## (3-aminopropyl)triethoxysilane adsorbed on bare Ru(0001), coverage 0.63 per nm², intact
r²SCAN+rVV10 results
deformation energy of the surface: 0.17 eV
deformation energy of the adsorbate: 0.40 eV
interaction energy of the deformed adsorbate and surface: -3.39 eV
nonlocal dispersion term of the adsorption energy: -1.22 eV

## low-density amorphous structure of InGaZnO4 at 5.53 grams per cubic centimetre, O atom (bonded to 1 In, 2 Ga and 1 Zn; 3.48 Å from the defect) at an O vacancy holding two H (charge 0; as two H on metals; the missing O was bonded to 2 In and 1 Zn; nearest metals In at 2.0 Å, Zn at 2.1 Å, In at 2.1 Å, Zn at 3.6 Å and Zn at 3.6 Å)
LAK on r²SCAN geometries results
remark: such values missed their lab check; a learned potential made the glass
quadrupole coupling C_Q of ¹⁷O: -1.26 MHz

## CF adsorbed on OH-terminated amorphous HfO2 (6.7 OH nm⁻²), coverage 0.84 per nm², reacted: split into CO (with O from the surface, on Hf) and F (on Hf), 1 C-F bond opened
RPBE-D3//r²SCAN+rVV10 results
remark: not checked against measurements; one small patch, and a learned potential made the glass; other products may be lower
reactive adsorption energy from the gas (negative if exothermic): -2.95 eV

## single-silanol-terminated (101) surface of α-cristobalite SiO2 with a hydroxyl density of 4.9 nm⁻², etch step (*O)3Sn(OH) + HF(g) → (*O)3SnF + H2O(g) (HF replacing OH; Sn in place of the reacting Si atom), 1.63 nm² cell
HSE06-D3(BJ)//r²SCAN+rVV10 with a CCSD(T) cluster correction results
remark: not checked against measurements
reaction energy (from the separated reactants to the separated products): -0.08 eV
reaction energy (from the separated reactants to the adsorbed products, before desorption): -0.77 eV
desorption energy of the gaseous product: 0.69 eV

## surface dissociation step Ti(NH3)Br4* + * → Ti(NH3)Br3* + Br* on N/Ti-terminated TiN(100)
r²SCAN+rVV10//rev-vdW-DF2 results
remark: this method puts whole depositions too far uphill
reaction energy (each species adsorbed separately): 0.49 eV

## subsurface interstitial N under the Mo(110) surface, 1.8 N atoms/nm², most stable site 2.15 to 4.3 Å deep
RPBE on rescaled rev-vdW-DF2 geometries results
remark: the same calculation in rev-vdW-DF2 missed its lab check on pure metals
absorption energy (N taken from gaseous NH3 minus 3/2 H2, negative if exothermic): 1.64 eV
energy relative to N on the surface: 2.27 eV

## gaseous ZrF4(AsH3), name: (arsine)tetrafluorozirconium
ωB97X-D3(BJ) results
zero-point energy: 0.893 eV

## CSi (space group P63mc, #186), SSSF (4,2) on (0001), 6H polytype, Zhdanov numbers counted towards the Si face, under 3% tensile strain along the plane's normal, counting the work against that constant stress, repeated every 47 Å
r2SCAN results
remark: not checked against measurements; a shift away from the gap comes only from the repetition
calculated band gap narrowing: 0.165 eV
valence band edge relative to the perfect crystal's: -0.004 eV
conduction band edge relative to the perfect crystal's: -0.169 eV

## amorphous In-Ga-Zn oxide (In:Ga:Zn = 1:3:6), Zn atom (neighbours O at 1.90, 1.93, 1.99 and 2.06 Å; nearest metal Ga at 2.71 Å; 4.25 Å from the defect) at an O vacancy (charge +1; the missing O was bonded to 2 Ga and 2 Zn; nearest metals Ga at 1.9 Å, Zn at 2.4 Å, Zn at 2.4 Å, Ga at 2.7 Å and Ga at 3.5 Å)
r2SCAN results
remark: a learned potential made the glass; this form is never the stable one in HSE06
net s spin on the atom (in its PAW sphere): 0.001 electrons
net p spin on the atom (in its PAW sphere): 0.002 electrons
net d spin on the atom (in its PAW sphere): 0.002 electrons

## O-site N dopant in amorphous InGaZnO (In/Ga/Zn = 2/1/1), at an O site originally bonded to Ga at 1.84 Å, Zn at 1.86 Å, In at 2.14 Å
HSE06 results
remark: a learned potential made the glass; not checked against measurements, and a related check on crystals missed; the RPA puts such levels lower in energy; one site in one model; includes a lasting rearrangement of the glass
transition level below conduction band (+1/-1): 0.51 eV

## nitrided 4H-SiC/SiO2 stack with (0001) and (000-1) interfaces, C atom (bonded to 4 Si at 1.72 to 1.85 Å; 7.1 Å from the defect's centre; 1.8 Å into the 4H-SiC from the interface at the Si face (0001) of 4H-SiC) at interstitial H (charge -1; 5.3 Å into the amorphous SiO2 from the interface at the Si face (0001) of 4H-SiC) in a stack
HSE06 ΔSCF results
remark: atoms' shifts narrowly missed their lab check; one small model of the interface; atoms move off their sites
core-level C 1s binding-energy shift (relative to the same atom without the defect): -0.24 eV

## diamond-cubic Ge, N interstitial
r²SCAN with HSE06 band edges + a hydrogenic model with r²SCAN's band mass results
remark: an unsure finite-size correction; a lower state may be missing; spin-orbit coupling matters here, and is left out; this method missed its lab check
transition level above valence band (0/-1): 0.01 eV
transition level below conduction band (0/-1): 0.75 eV

## gaseous TaF2, name: tantalum difluoride
ωB97X-D3(BJ) results
remark: a ground state's spin is unsure
harmonic wavenumber (mode 1 of 4 in ascending order): 45 cm-1
harmonic wavenumber (mode 2 of 4 in ascending order): 47 cm-1
harmonic wavenumber (mode 3 of 4 in ascending order): 642 cm-1
harmonic wavenumber (mode 4 of 4 in ascending order): 667 cm-1

## diamond cubic Si (space group Fd-3m, #227), Sn substitutional neighboring an In substitutional, charge 0, spin 1/2, about C3v symmetry, nucleus: Si with 4 Si at 2.35 to 2.36 Å, 5.86 Å from the atom with the most spin, mean of 3 alike
r²SCAN on HSE06 geometries results
remark: the isotropic part lacks core polarization
isotropic ²⁹Si hyperfine coupling a: -7.91 MHz
axial ²⁹Si hyperfine coupling b (A∥ = a + 2b): -2.08 MHz

## MoO2F2···N2H4 reactant complex on the gas-phase addition pathway to MoO(NH2NH)(OH)F2, singlet
ωB97M-V//ωB97X-D3(BJ) results
remark: not checked against measurements
enthalpy at 298 K relative to the separated reactants: -96.1 kJ/mol

## Ir(111), with a quarter layer of O in fcc hollows (2×2), C atom (bonded to O and Co, and to Ir of the surface) of intact adsorbed CoCp(CO)2, coverage 0.98 per nm²
PBEsol ΔSCF on r²SCAN+rVV10 geometries results
remark: its lab check passed, but had no case like this; partly dissociated, with a bond stretched by over 18%; at best metastable, as a reacted form is lower; a bond of the surface opens
core-level C 1s binding energy (from the Fermi level, calibrated to one measured line): 285.80 eV